Task: estimate the HISS result for an O vacancy with extra NH, near the a-SiO₂/a-InGaZnO₄ interface (in the amorphous InGaZnO₄, 1.3 Å away from interface 1) (remark: one site in one model; a lower structure may be missing; not checked against measurements).
Answer: NH binding energy E_b (vs. free radical, positive = bound, E_F at a-InGaZnO₄ midgap) 1.97 eV